Task: estimate the HISS result for a Si dangling bond (backed by two Si and one Ge, a model of the Pb1 centre) with added S near the interface of SiO₂ on Si₀.₇₅Ge₀.₂₅(001) pseudomorphic to Si (1.0 Å from interface 1 on the Si₀.₇₅Ge₀.₂₅ side) (remark: one site in one model; shallow levels aren't counted; a lower structure may be missing; the passivant also bonds to other atoms; its rebonding leaves an atom further out short of a bond; its depth differs with its charge).
Answer: thermodynamically stable charge state for EF at the Si₀.₇₅Ge₀.₂₅ valence band maximum 1 e and q (EF at Si₀.₇₅Ge₀.₂₅ CBM) -1 e